Calculated properties

According to ωB97X-D3(BJ), gaseous WF3(NH2)⁻ (doublet, anion of: amidotrifluorotungsten) has a max. Hirshfeld spin on any one F atom of 0.06 and a Hirshfeld spin population on the NH2 ligand of 0.03.